First-principles data

corundum (Al<sub>2</sub>O<sub>3</sub>), substitutional Tc impurity at the Al site (Tc<sub>Al</sub>), total magnetic moment 2 μB for q = +2 and 3 μB for q = +1; DFT-r2SCAN; mass-weighted displacement ΔQ between charge states +2 and +1: 0.98 amu^½ Å; maximum atomic displacement between charge states +2 and +1: 0.10 Å
4H-SiC in P63mc, Mg on Si's site next to a vacancy of Si, on the quasi-cubic site of Si and the quasi-cubic site of Si, net spin 0 μB at charge 0 and 1 μB at charge -1, in a metastable form at charge 0; DD-r2SCAN (remark: the same atoms are lower as another defect; may be a broken-symmetry spin state); mass-weighted displacement ΔQ between charge states 0 and -1: 0.92 amu^½ Å; maximum atomic displacement between charge states 0 and -1: 0.12 Å